When an In atom (neighbours O at 2.10, 2.14, 2.22, 2.25, 2.29 and 2.30 Å; nearest metal In at 3.25 Å) in amorphous In2O3 (defect-free, quenched sample 3) is calculated with DFT-r2SCAN (remark: not checked against measurements; a learned potential made the glass), the initial-state In 1s core-level shift (CLS) from the mean In binding energy in the defect-free film is 0.24 eV.
We ran DFT-r2SCAN on an In atom (bonded to 7 O; to 6 O without the defect; 3.34 Å from the defect) at interstitial H (charge -1; as a hydroxyl; nearest metals In at 2.6 Å, In at 2.7 Å, In at 2.7 Å, In at 2.8 Å and In at 2.9 Å) in amorphous multicomponent oxide with In, Ga and Zn cations in a mole ratio of 10:1:1 (remark: not checked against measurements; a learned potential made the glass; it may ionize in a larger cell; metals trap two of the electrons, and in HSE06 such forms are almost never as stable as charge +1; without the cell's charged background, about 0.2 eV higher per unit of positive charge; with the core hole its sign may differ) and found that its initial-state In 1s core-level shift (CLS) from the mean In binding energy in the defect-free film is -0.07 eV and its In 1s binding energy shift in the initial-state approximation, relative to the same atom without the defect is 0.07 eV.
We ran DFT-r2SCAN on an In atom (with a share of the trapped electrons; neighbours O at 2.15, 2.15, 2.27 and 2.45 Å; nearest metal In at 2.97 Å; 3.25 Å from the defect) at interstitial H (charge -1; as a hydroxyl; nearest metals Ga at 2.4 Å, In at 2.6 Å, In at 2.7 Å, Ga at 2.7 Å and Ga at 2.9 Å) in amorphous InGaZnO4 with a low mass density of 5.53 g cm⁻³ (remark: not checked against measurements; a learned potential made the glass; metals trap two of the electrons, and in HSE06 such forms are almost never as stable as charge +1; without the cell's charged background, about 0.2 eV higher per unit of positive charge; with the core hole its sign may differ) and found that its initial-state In 1s core-level shift (CLS) from the mean In binding energy in the defect-free film is 0.06 eV and its In 1s binding energy shift in the initial-state approximation, relative to the same atom without the defect is 0.18 eV.
We ran DFT-r2SCAN on an In atom (with a share of the trapped electrons; neighbours O at 2.14, 2.20, 2.27 and 2.35 Å; nearest metal Zn at 2.58 Å; 3.4 Å from the defect) at an O vacancy holding one H (charge -1; as H on metal; the missing O was bonded to 1 In, 1 Ga and 1 Zn; nearest metals Ga at 2.1 Å, Zn at 2.3 Å, Zn at 3.1 Å, In at 3.4 Å and Zn at 3.5 Å) in amorphous multicomponent oxide with In, Ga and Zn cations in a mole ratio of 1:3:6 (remark: not checked against measurements; a learned potential made the glass; it may ionize in a larger cell; metals trap two of the electrons, and in HSE06 such forms are almost never as stable as charge +1; without the cell's charged background, about 0.2 eV higher per unit of positive charge; with the core hole its sign may differ) and found that its initial-state In 1s core-level shift (CLS) from the mean In binding energy in the defect-free film is -0.21 eV and its In 1s binding energy shift in the initial-state approximation, relative to the same atom without the defect is -0.12 eV.
When an In atom (bonded to 6 O; 3.03 Å from the defect) at interstitial H (charge +1; as a hydroxyl; nearest metals Zn at 2.4 Å, In at 2.4 Å, In at 2.7 Å, In at 2.8 Å and In at 3.0 Å) in amorphous multicomponent oxide with In, Ga and Zn cations in a mole ratio of 4:2:3 is calculated with DFT-r2SCAN (remark: not checked against measurements; a learned potential made the glass; without the cell's charged background, about 0.2 eV higher per unit of positive charge; with the core hole its sign may differ), the initial-state In 1s core-level shift (CLS) from the mean In binding energy in the defect-free film is -0.13 eV and the In 1s binding energy shift in the initial-state approximation, relative to the same atom without the defect is 0.30 eV.
We ran DFT-r2SCAN on an In atom (bonded to 4 O and 1 H; to 5 O without the defect; 1.96 Å from the defect) at an O vacancy holding one H (charge +1; as H on metal; the missing O was bonded to 3 In and 1 Zn; nearest metals In at 2.0 Å, In at 2.2 Å, Zn at 2.2 Å, In at 2.7 Å and In at 3.5 Å) in amorphous multicomponent oxide with In, Ga and Zn cations in a mole ratio of 5:1:3 (remark: not checked against measurements; a learned potential made the glass; without the cell's charged background, about 0.2 eV higher per unit of positive charge; with the core hole its sign may differ) and found that its initial-state In 1s core-level shift (CLS) from the mean In binding energy in the defect-free film is 0.61 eV and its In 1s binding energy shift in the initial-state approximation, relative to the same atom without the defect is 0.45 eV.
We ran DFT-r2SCAN on an In atom (bonded to 5 O; 3.78 Å from the defect) at interstitial H (charge -1; as H on metal; nearest metals Zn at 1.7 Å, Zn at 1.8 Å, In at 2.1 Å, Zn at 3.1 Å and Zn at 3.7 Å) in amorphous In-Zn oxide (In:Zn = 1:2) (remark: not checked against measurements; a learned potential made the glass; usually not the lowest form at this charge; without the cell's charged background, about 0.2 eV higher per unit of positive charge; with the core hole its sign may differ) and found that its initial-state In 1s core-level shift (CLS) from the mean In binding energy in the defect-free film is 0.25 eV and its In 1s binding energy shift in the initial-state approximation, relative to the same atom without the defect is 0.01 eV.
We ran DFT-r2SCAN on an In atom (bonded to 4 O; to 5 O without the defect; 2.58 Å from the defect) at an O vacancy holding one H (charge +1; as H on metal; the missing O was bonded to 3 In and 1 Ga; nearest metals In at 1.9 Å, In at 2.2 Å, In at 2.6 Å, Ga at 2.7 Å and In at 3.8 Å) in amorphous multicomponent oxide with In, Ga and Zn cations in a mole ratio of 3:2:1 (remark: not checked against measurements; a learned potential made the glass; without the cell's charged background, about 0.2 eV higher per unit of positive charge; with the core hole its sign may differ) and found that its initial-state In 1s core-level shift (CLS) from the mean In binding energy in the defect-free film is 0.56 eV and its In 1s binding energy shift in the initial-state approximation, relative to the same atom without the defect is 0.23 eV.